First-principles data

## ordered W$_{0.75}$Mo$_{0.25}$Te$_{0.5}$Se$_{1.5}$ (#187)
r2SCAN+rVV10 results
splitting of the top two valence bands: 0.61 eV